crystal  case  theory  remark  result
amorphous indium gallium oxide with an atomic In:Ga ratio of 2:1  H atom (neighbours In at 1.79 Å (which has 5 O), In at 1.80 Å (5 O); nearest O at 2.39 and 2.53 Å) at interstitial H (charge -1; as H on metal; nearest metals In at 1.8 Å, In at 1.8 Å, Ga at 3.0 Å, Ga at 3.1 Å and In at 3.3 Å)  HSE06 on r2SCAN geometries  such values missed their lab check, which had only other elements; a learned potential made the glass; usually not the lowest form at this charge  ²H QCC (C_Q) 0.090 MHz; asymmetry η_Q of the quadrupole coupling tensor 0.15
transfer of a (CH3)3CN ligand from adsorbed Mo((CH3)3CN)2(N(CH3)2)2 to the Mo(321) surface, giving Mo((CH3)3CN)(N(CH3)2)2* + (CH3)3CN*, with 16.2 B atoms per nm² already adsorbed  simulation cell of 1.67 nm² in the surface plane  RPBE//rev-vdW-DF2  the barrier may be far too high, as the path may not begin at the reactant's lowest pose; the surface itself rearranges; only an estimate, as no saddle converged  TS energy vs. gas-phase reactant 0.36 eV
gaseous Ga(NCO)  name: (isocyanato)gallium  G0W0@ωB97X-D3(BJ)//ωB97X-D3(BJ)  -  ionisation energy of occupied level 1, counted from the highest, degenerate levels grouped 10.3 eV
bare MgO(100)  band of the symmetric C-H stretch of CH3 bonded to Mg and Si (one mode per cell) at the reacting site after the step SiMe3(NMe2) → SiMe3* + NMe2*, 1.4 nm² cell  rev-vdW-DF2  the product may have lower forms  d_avg of the bonds involved in the stretching mode 1.105 Å
β-carborundum  Be substituting for Si, 3C polytype, charge -1, spin 1/2, about C3v symmetry, nucleus: C with 3 Si at 1.86 Å, with the most spin  HSE06 hybrid DFT  -  principal ¹³C hyperfine coupling constant of smallest magnitude 23.1 MHz; intermediate-magnitude principal value of the ¹³C hyperfine tensor 23.1 MHz; A(¹³C) principal value (largest in magnitude) 183 MHz; core polarisation term of the ¹³C isotropic HFCC -60.8 MHz
product adduct in the gas-phase ligand-exchange reaction of MoH2(O)Cl2 with AlH3 to give MoH3(O)Cl and AlH2Cl  spin multiplicity 1  ωB97X-V  -  aluminum–chlorine distance for the bond that the reaction forms 2.10 Å; Mayer bond order of the Al–Cl bond formed in the reaction 1.18
amorphous HfO2 on amorphous In3GaZn2O8  O atom (bonded to 1 H at 1.01 Å, 1 Zn at 1.99 Å and 2 In at 2.21 to 2.29 Å; bonded to the added H; 4.0 Å into the amorphous In3GaZn2O8 from the interface) at interstitial H (charge +1; 3.2 Å into the amorphous In3GaZn2O8 from the interface) in a stack  r2SCAN ΔSCF on HSE06 geometries  atoms' shifts narrowly missed their lab check; one small model of the interface  O 1s core-level shift relative to the same atom in the defect-free structure 1.96 eV
bare Pt(111)  N atom (in N2; bonded to N, and to Pt of the surface) of reacted N2O (split into N2 (on Pt) and O (on Pt)), coverage 0.94 per nm²  PBEsol ΔSCF on r2SCAN+rVV10 geometries  not checked against measurements; other products may be lower  N 1s XPS BE shift (ref. N bonded to N in N2O gas, adsorbate-free surface WF added) -1.91 eV
decomposition of chemisorbed or physisorbed CH3 to surface-bound CH2 and H on Co/Si-terminated CoSi2(110)  -  RPBE//rev-vdW-DF2  -  transition-state energy relative to the adsorbed reactant 0.73 eV
the gas-phase dissociative ionization e⁻ + NiMe2(cod) → NiMe(cod) + CH3⁺ + 2 e⁻  cod: 1,5-cyclooctadiene  PBE0-D3(BJ)//ωB97X-D3(BJ)  not checked against measurements  0 K thermochemical threshold energy 11.64 eV
hydroxylated anatase TiO2(001), with 4.7 terminal OH per nm²  surface O atom (bonded to 2 Ti, and to Mo of the adsorbate; 0.9 Å below the adsorbate-free surface's top heavy atom) beside intact adsorbed MoF6, coverage 0.78 per nm²  r2SCAN+rVV10  the real surface's full reconstruction is left out; at best metastable, as a reacted form is lower  min. O-Ti bond distance 2.03 Å; d_max(O–Ti) 2.14 Å; O–Mo bond length to the adsorbate 1.87 Å
wurtzite aluminium nitride  complex of S substituting for N and Zn substituting for Al, charge +1, spin 1/2, about Cs symmetry, nucleus: Al with 4 N at 1.87 to 1.91 Å, 1.91 Å from the atom with the most spin, mean of 2 alike  HSE06 hybrid DFT  -  ²⁷Al nuclear quadrupole coupling constant (NQCC) 5.50 MHz; asymmetry of the EFG tensor 0.35; local spin population from Voronoi analysis -0.003 electrons; local s-channel spin population (PAW-sphere projection) -0.003 electrons; PAW-sphere p spin population of the atom -0.004 electrons; d-orbital spin population in the atom's PAW sphere 0.004 electrons